underdense amorphous InGaZnO$_{4}$ of density 5.53 g/cm³, O atom (bonded to 2 Ga and 1 Zn; 3.34 Å from the defect) at an O vacancy holding two H (charge +2; as one H on metal and a hydroxyl; the missing O was bonded to 1 Ga and 2 Zn; nearest metals Ga at 2.1 Å, Zn at 2.2 Å, Zn at 2.5 Å, Zn at 3.3 Å and Ga at 3.9 Å) / r2SCAN (remark: such values missed their lab check; a learned potential made the glass) / nuclear quadrupole coupling constant C_Q of ¹⁷O 4.50 MHz / EFG asymmetry parameter η 0.49
a-InGaZnO (In:Ga:Zn = 3:1:2), O atom (bonded to 1 In and 2 Ga; 2.74 Å from the defect) at an O vacancy holding two H (charge +2; as one H on metal and a hydroxyl; the missing O was bonded to 2 In and 1 Ga; nearest metals Ga at 1.8 Å, In at 2.2 Å, In at 2.4 Å, Ga at 3.4 Å and Zn at 3.5 Å) / LAK on r2SCAN geometries (remark: such values missed their lab check; a learned potential made the glass) / nuclear quadrupole coupling constant C_Q of ¹⁷O 4.05 MHz
amorphous In-Ga-Zn oxide (In:Ga:Zn = 2:1:1), O atom (bonded to 2 In and 1 Ga; 3.40 Å from the defect) at an O vacancy holding one H (charge +1; as H on metal; the missing O was bonded to 2 In and 1 Ga; nearest metals In at 2.1 Å, In at 2.1 Å, Ga at 2.8 Å, Zn at 3.7 Å and Ga at 3.9 Å) / r2SCAN (remark: such values missed their lab check; a learned potential made the glass; includes a lasting rearrangement of the glass) / nuclear quadrupole coupling constant C_Q of ¹⁷O 4.80 MHz / EFG asymmetry parameter η 0.19
a-InGaZnO (In:Ga:Zn = 1:1:4), O atom (neighbours Ga at 1.85 Å (which has 4 O), Ga at 1.88 Å (3 O), Zn at 2.01 Å (5 O); 2.78 Å from the defect) at an O vacancy (charge 0; the missing O was bonded to 1 In, 1 Ga and 1 Zn; nearest metals Ga at 1.4 Å, In at 1.8 Å, Zn at 2.5 Å, In at 3.5 Å and In at 3.5 Å) / HSE06 on r2SCAN geometries (remark: such values missed their lab check; a learned potential made the glass) / nuclear quadrupole coupling constant C_Q of ¹⁷O -4.56 MHz / EFG asymmetry parameter η 0.74
a-InGaZnO (In:Ga:Zn = 5:1:3), O atom (bonded to 3 In and 1 Zn at 2.00 to 2.31 Å), pristine, quenched model 2 / HSE06 on r2SCAN geometries (remark: such values missed their lab check; a learned potential made the glass) / nuclear quadrupole coupling constant C_Q of ¹⁷O -2.30 MHz
a-InGaZnO (In:Ga:Zn = 1:1:2), O atom (bonded to 4 Zn; 2.90 Å from the defect) at an O vacancy holding one H (charge +1; as H on metal; the missing O was bonded to 1 In, 1 Ga and 2 Zn; nearest metals Zn at 2.0 Å, Zn at 2.0 Å, In at 2.2 Å, Ga at 2.5 Å and Zn at 3.4 Å) / LAK on r2SCAN geometries (remark: such values missed their lab check; a learned potential made the glass) / nuclear quadrupole coupling constant C_Q of ¹⁷O 2.81 MHz